{"compound": "ordered Sc0.5Al0.5N", "space_group": "R-3m", "system": "compare: mixture", "method": "PBEsol", "PBEsol equilibrium volume [Å^3/atom]": 9.73, "energy of formation ΔEf (GGA-PBEsol) [eV per atom]": -1.636}
{"compound": "PdAgCd2", "space_group": "P4/mmm", "method": "r2SCAN", "bulk modulus B0 [GPa]": 103}
{"compound": "NaPd2AlO6", "space_group": "C2/m", "method": "r2SCAN+rVV10", "net magnetization [μB per atom]": 0.00}
{"compound": "N2S3Cl2", "space_group": "P2_1", "method": "PBE+D3", "net magnetization [μB per atom]": 0.00}
{"compound": "MnCrTeO6", "space_group": "Pc", "method": "r2SCAN+U", "site magnetic moment (max.) [μ_B]": 3.31, "magnetization [T]": 0.12, "FM stabilisation energy against the most favourable competing order [meV per magnetic atom]": -5}
{"compound": "ZnSnF6", "space_group": "R-3", "system": "gap: HSE06, wavelength: 589, thickness: 500", "method": "r2SCAN with independent particles and HSE06's gap, at 589 nm", "refractive index at 589 nm": 1.48, "optical anisotropy Δn (589 nm)": 0.002}
{"compound": "EuPdGa2", "space_group": "Cmcm", "method": "r2SCAN", "theoretical density [g/cm^3]": 8.14, "ΔE vs. competing phases [meV per atom]": 35, "cohesive energy (E_coh) [eV per atom]": 3.70, "DOS(EF) [per eV per atom]": 0.75}
{"compound": "MgSe", "space_group": "P4_2/mnm", "experiment": "MgSe (phase not stated): cohesive energy = 662 kJ/mol (heats of formation); MgSe (rock salt, Fm-3m): density = 4.21 g/cm³", "method": "r2SCAN+rVV10", "theoretical density [g/cm^3]": 3.16, "cohesive energy (E_coh) [eV per atom]": 3.68}
{"compound": "Tl2Pb2Se3", "space_group": "R-3m", "system": "ISPIN = 1", "method": "r2SCAN+rVV10", "theoretical density [g/cm^3]": 8.39, "cohesive energy (E_coh) [eV per atom]": 3.28}
{"compound": "AsI3", "space_group": "P63", "experiment": "AsI3 (hexagonal, R-3): density = 4.73 g/cm³ (298 K)", "method": "r2SCAN+D4", "theoretical density [g/cm^3]": 4.53, "ΔE vs. competing phases [meV per atom]": 27}
{"compound": "Mn2(CO3)(SeO3)", "space_group": "R3", "method": "r2SCAN+U", "heat of formation [eV per atom]": -1.57}
{"compound": "NbRuGe", "space_group": "Pnma", "system": "ISPIN = 1", "method": "r2SCAN", "shear modulus [GPa]": 81, "Young's modulus [GPa]": 217}
{"compound": "As4Se2S3", "space_group": "P2_1/m", "method": "r2SCAN+D4", "net magnetization [μB per atom]": 0.00}
{"compound": "LaCdSbO", "space_group": "P4/nmm", "method": "r2SCAN", "theoretical density [g/cm^3]": 6.98, "ΔE vs. competing phases [meV per atom]": -34, "cohesive energy (E_coh) [eV per atom]": 4.52}
{"compound": "Ni4Mn5F18", "space_group": "P321", "method": "r2SCAN+U", "theoretical density [g/cm^3]": 4.35, "ΔE vs. competing phases [meV per atom]": 15}
{"compound": "BaZnSbF", "space_group": "P4/nmm", "method": "r2SCAN+rVV10", "theoretical density [g/cm^3]": 6.02, "ΔE vs. competing phases [meV per atom]": -27, "cohesive energy (E_coh) [eV per atom]": 3.93, "DOS(EF) [per eV per atom]": 0.07}
{"compound": "PbBi2O4Cl", "space_group": "P4/mmm", "method": "HSE06+D3", "theoretical density [g/cm^3]": 9.10, "ΔE vs. competing phases [meV per atom]": 129}
{"compound": "Zr3Ni2Al9Si2", "space_group": "I4/mmm", "method": "r2SCAN", "B0 [GPa]": 123, "shear modulus [GPa]": 73, "Young's modulus [GPa]": 183}
{"compound": "Nb3AuH2", "space_group": "Ama2", "method": "r2SCAN", "bulk modulus B0 [GPa]": 186}
{"compound": "Ca2ZrCu4", "space_group": "R-3m", "method": "r2SCAN", "net magnetization [μB per atom]": 0.00}
{"compound": "Cu2MgO4", "space_group": "C2/c", "method": "LDA", "volume [Å^3/atom]": 10.7}
{"compound": "K4WZnP4", "space_group": "I222", "method": "PBE", "volume [Å^3/atom]": 28.5}
{"compound": "K3AsS4", "space_group": "Pnma", "method": "r2SCAN+rVV10", "net magnetization [μB per atom]": 0.00}
{"compound": "LaSb3F12", "space_group": "P1", "method": "r2SCAN+D3", "heat of formation [eV per atom]": -2.96}
{"compound": "Sr2Ni3Sb2O12", "space_group": "C2/m", "method": "r2SCAN", "theoretical density [g/cm^3]": 5.13, "ΔE vs. competing phases [meV per atom]": 33, "cohesive energy (E_coh) [eV per atom]": 4.73}
{"compound": "TiS2", "space_group": "C2/m", "experiment": "TiS2 (P-3m1): density = 3.24 g/cm³, cohesive energy = 4.94 eV per atom (heats of formation)", "method": "PBE", "theoretical density [g/cm^3]": 3.15, "ΔE vs. competing phases [meV per atom]": 68, "cohesive energy (E_coh) [eV per atom]": 5.04}
{"compound": "TmTe3", "space_group": "Cmcm", "method": "PBE", "theoretical density [g/cm^3]": 7.32, "ΔE vs. competing phases [meV per atom]": 4, "DOS(EF) [per eV per atom]": 0.262}
{"compound": "K2V4O11", "space_group": "C2/m", "method": "r2SCAN+rVV10", "bulk modulus B0 [GPa]": 64}
{"compound": "AgMnF4", "space_group": "R-3", "method": "PBE", "theoretical density [g/cm^3]": 4.28, "ΔE vs. competing phases [meV per atom]": 39, "cohesive energy (E_coh) [eV per atom]": 3.78}
{"compound": "Ag2PdCl5", "space_group": "P-1", "system": "gap: HSE06, wavelength: 589, thickness: 500", "method": "r2SCAN with independent particles and HSE06's gap, at long wavelengths", "static refractive index in the independent-particle approximation": 4.17, "long-wavelength birefringence in the independent-particle approximation": 3.953}
{"compound": "CoMnPdF6", "space_group": "P312", "system": "transition: Curie", "method": "r2SCAN+U fit to orders, Monte Carlo", "TC (energy-mapping method) [K]": 213}
{"compound": "SrHfF4", "space_group": "I4/mcm", "method": "r2SCAN", "net magnetization [μB per atom]": 0.01}